tetragonal SrCaRh₂Ge₂ (P4mm, no. 99)
functional: HSE06
bulk modulus K: 41 GPa

hexagonal Hf₃Zr₃CoSb₂ (P-62m, no. 189)
functional: HSE06
bulk modulus K: 131 GPa

tetragonal CdPbP₂ (I-42d, no. 122)
functional: PET-MAD-S 1.6 (machine-learned potential)
bulk modulus K: 56 GPa

BaAu2GaGe (I-4m2)
functional: GGA-PBEsol
bulk modulus K: 75 GPa

trigonal Ti₃TaSn₂ (P-3m1, no. 164)
functional: GGA-PBEsol
bulk modulus K: 138 GPa

orthorhombic La₃YSi₄ (Amm2, no. 38)
functional: GGA-PBEsol
bulk modulus K: 76 GPa

hexagonal Sc₂TeSe (P6₃/mmc, no. 194)
functional: GGA-PBEsol
bulk modulus K: 82 GPa

monoclinic CdHg₄Se₂S₃ (C2, no. 5)
functional: PET-OMAD-S (machine-learned potential)
bulk modulus K: 55 GPa

orthorhombic Cs₂MgCdSbAs (I2₁2₁2₁, no. 24)
functional: GGA-PBEsol
bulk modulus K: 19 GPa

cubic Nb₆IrAu (Pm-3, no. 200)
functional: HSE06
bulk modulus K: 222 GPa

orthorhombic Co₂CuAgAl₄ (C222, no. 21)
functional: r²SCAN
bulk modulus K: 156 GPa

tetragonal V₃Au₂ (I4/mmm, no. 139)
functional: PET-MAD-S 1.6 (machine-learned potential)
bulk modulus K: 158 GPa

SrMgO2 (P3121)
functional: HSEsol
bulk modulus K: 99 GPa

hexagonal Sc₂GeTe (P6₃/mmc, no. 194)
functional: MACE-MPA-0 (machine-learned potential)
bulk modulus K: 66 GPa

tetragonal Mn₂Zr₂CGe₂ (I4/mmm, no. 139)
functional: MACE-MPA-0 (machine-learned potential)
bulk modulus K: 124 GPa

monoclinic ZrTiSiGe (Pm, no. 6)
functional: PET-OMat-S (machine-learned potential)
bulk modulus K: 131 GPa

tetragonal WVO₄ (P-42₁m, no. 113)
functional: MACE-MPA-0 (machine-learned potential)
remark: doubtful: it relaxed to a cell whose proportions differ from the given one's by over 8%
bulk modulus K: 183 GPa

La4Si3 (I-43d)
functional: GGA-PBEsol
bulk modulus K: 54 GPa

TaNb2VN4 (P-6m2)
functional: GGA-PBEsol
bulk modulus K: 343 GPa

orthorhombic HgZn₄S₄Se (Imm2, no. 44)
functional: GGA-PBEsol
bulk modulus K: 72 GPa

tetragonal SrAuCuGe₂ (I-4m2, no. 119)
functional: GGA-PBEsol
bulk modulus K: 81 GPa

orthorhombic Zr₈N₈Te₃Se (Imm2, no. 44)
functional: PET-OMAD-S (machine-learned potential)
bulk modulus K: 141 GPa

monoclinic CoNi₃B₄ (Pm, no. 6)
functional: PET-OMat-S (machine-learned potential)
bulk modulus K: 267 GPa

Y2Sc2GeBiTe2 (P2/m)
functional: HSE06
bulk modulus K: 64 GPa

cubic Pt₆AlIn (Fm-3m, no. 225)
functional: SevenNet-0 (machine-learned potential)
bulk modulus K: 221 GPa

tetragonal Fe₆CoNi₃ (P4mm, no. 99)
functional: SevenNet-l3i5 (machine-learned potential)
bulk modulus K: 89 GPa

NiAu2CuSn2 (Immm)
functional: GGA-PBEsol
bulk modulus K: 122 GPa

trigonal TiV₃C₂P₂ (P3m1, no. 156)
functional: PET-MAD-S 1.6 (machine-learned potential)
bulk modulus K: 211 GPa

tetragonal Sc₂HfZrRh₁₂ (I4/mmm, no. 139)
functional: PET-OMat-S (machine-learned potential)
bulk modulus K: 203 GPa

In2AlGaSe4 (P1)
functional: r²SCAN
bulk modulus K: 18 GPa

cubic La₄O (Pm-3m, no. 221)
functional: SevenNet-l3i5 (machine-learned potential)
bulk modulus K: 52 GPa

orthorhombic AlB₂PAs₂ (Imm2, no. 44)
functional: GGA-PBEsol
bulk modulus K: 116 GPa